{"formula": "orthorhombic ZrGa2", "sg": "Cmmm", "case": "DFT-r2SCAN optimised structure, a_0 < c_0 < b_0", "xc": "LAK", "ballistic conductance per area (across the (111) plane) [×10¹⁵ S/m²]": 0.421}
{"formula": "tetragonal Hf3Te2", "sg": "I4/mmm", "case": "DFT-r2SCAN optimised crystal structure", "xc": "HSE06 hybrid DFT", "remark": "without dispersion, so weakly bound layers or chains may lie too far apart", "ballistic conductance per area (across the (001) plane) [×10¹⁵ S/m²]": 0.0656, "ballistic conductance per area (across the (100) plane) [×10¹⁵ S/m²]": 0.333, "ballistic conductance per area (across the (110) plane) [×10¹⁵ S/m²]": 0.322, "ballistic conductance per area (across the (101) plane) [×10¹⁵ S/m²]": 0.327, "ballistic conductance per area (across the (111) plane) [×10¹⁵ S/m²]": 0.320}
{"formula": "rhombohedral ZrCo3B2", "sg": "R-3m", "case": "DFT-r2SCAN optimised crystal structure", "xc": "HSE06 hybrid DFT", "ballistic conductance per area (across the (0001) plane) [×10¹⁵ S/m²]": 0.634, "ballistic conductance per area (across the (10-10) plane) [×10¹⁵ S/m²]": 0.285, "ballistic conductance per area (across the (11-20) plane) [×10¹⁵ S/m²]": 0.284, "ballistic conductance per area (across the (10-11) plane) [×10¹⁵ S/m²]": 0.471}
{"formula": "orthorhombic NbRh", "sg": "Pmma", "xc": "r2SCAN meta-GGA", "remark": "not checked against measurements; the lattice has imaginary phonons at 295 K in one or more functionals", "ballistic conductance per area (across the (111) plane) [×10¹⁵ S/m²]": 1.03, "ballistic conductance per area (mean over all planes) [×10¹⁵ S/m²]": 0.923}